Task: estimate the r2SCAN+rVV10 result for the reaction In(NMe2)* + F* + HNMe2(g) → In(NMe2)2* + HF(g) at a top In atom (originally bonded to 6 F) on InF3(01-12) (1.17 nm² cell) (remark: not checked against measurements).
Answer: ΔE_uptake of the ligand 0.83 eV